[DFT-PBEsol] AlCdPSe (#160): hole conductivity effective mass (directional harmonic mean) = 0.280 mₑ, polycrystalline shear modulus in the Voigt-Reuss-Hill approximation = 28.46 GPa, modulus of elasticity (Hill average) = 74.95 GPa, elastic stiffness c11 = 108.0 GPa, elastic stiffness c12 = 45.28 GPa
[MVS] ordered Sc₀.₅In₀.₅N (#141): hole conductivity effective mass (directional harmonic mean) = 0.585 mₑ
[r2SCAN+D3(BJ)] TaGaBaO₅ (#15): hole conductivity effective mass (directional harmonic mean) = 2.804 mₑ
[DFT-r2SCAN] ordered BaTe₀.₅SeS₀.₅ (#1) (remark: doubtful: the k-mesh, or the interpolation on it, may be too coarse): hole conductivity effective mass (directional harmonic mean) = 0.063 mₑ, excess enthalpy over a mechanical mixture of P1 Ba₂Se₃S and P1 Ba₂Te₃S = 4.204 meV per atom